Calculated properties

formula & space group & case & experiment & functional & remark & result \\
\hline
tungsten titanium molybdenum selenide W₂TiMoSe₈ & Pmm2 & - & - & r2SCAN+rVV10 & doubtful: it includes the strain energy of another functional's geometry & E_form -0.75 eV atom⁻¹ \\
sodium silver gold oxide Na₆AgAuO₂ & Fm3̄m & - & - & SevenNet-l3i5+D3(BJ) (machine-learned potential) & - & E_form -0.77 eV atom⁻¹ \\
MnSe (manganese monoselenide) & C2/m & biaxially strained by +2% in the (112̄0) plane & - & DFT-PBEsol & - & lattice parameter a 6.596 Å; cell length b 3.694 Å; cell parameter along the c axis 3.813 Å \\
Y₂PCl₃ & P4/mmm & neutral Clᵢ, 24-atom supercell, referenced to the pure elements & - & SevenNet-0 (machine-learned potential) & - & energy of formation -0.36 eV \\
gold indium oxide AuInO₂ & R3̄m & (101̄0) slab, 4.8 Å thin film & - & DFT-PBEsol & - & DOS near EF (about ±0.2 eV) 0.945 states/eV per atom \\
ZnGeSb₂ & P4̄m2 & freestanding sheet, 2 monolayers & - & vdW-DF-cx & - & DOS near EF (about ±0.2 eV) 0.355 states/eV per atom \\
Ge4SSeTe2 & Pm & sheet, 1 layer & - & rev-vdW-DF2 & - & mean distance to the closest neighbouring atom 2.579 Å; separation of the outermost nuclei along the surface normal 8.405 Å; lattice parameter a 4.033 Å; cell length b 4.413 Å \\
Ta₂CAl & R3̄m & (112̄0) slab, 6.2 Å thin film & bulk Ta2CAl (211 MAX phase, P63/mmc): band gap = 0 eV (a metal, no gap) & MS2 & - & calculated E_gap 0.00 eV \\
B₄N₃P & Cm & (010) slab, 6.8 Å thin film & - & DFT (r2SCAN) & - & mean distance to the closest neighbouring atom 1.574 Å; film thickness t from the outermost nuclear positions 6.462 Å; shortest interatomic distance 1.457 Å \\
ZrGeTe₄ & Cmc2₁ & Bi(Te) (site 1 of 4), substituted fraction x = 1/24 & - & PBE+D3(BJ) & doubtful & energy of substitution 0.67 eV \\
TiSe (titanium(II) selenide) & Pnma & (001) slab, 6.3 Å thin film & - & DFT (LDA) & - & DOS near EF (about ±0.2 eV) 0.970 states/eV per atom \\
InBP₂ & R3m & (112̄0) slab, 7.4 Å thin film & - & DFT-PBEsol & - & ionisation energy 5.03 eV \\
AlBN₂ & Cm & neutral V(N) (site 3 of 4), 32-atom supercell, -0.5% in-plane biaxial strain, (001)-oriented in the ordered crystal's frame & - & RPBE & - & total spin moment per cell 1 Bohr magnetons; maximum spin magnetic moment on a single atom 0.233 Bohr magnetons \\
HfSnSiGeO₈ & I4̄m2 & - & - & HSE06@PBE & - & calculated largest spacing between adjacent energy levels near the Fermi level 4.096 eV; calculated energy separation between the highest filled and lowest empty states 4.096 eV \\
scandium aluminum gallium nitride Sc₃Al₂GaN₆ & R3 & neutral V(N) (site 2 of 4), 24-atom supercell, referenced to the pure elements & - & r2SCAN+D3(BJ) & doubtful: it includes the strain energy of another functional's geometry & energy of formation 4.75 eV \\
ordered Zr₀.₅Ti₀.₅Si & Pmn2₁ & (100) slab, 5.6 Å thin film & - & DFT-PBE & - & E_vac − EF 3.87 eV \\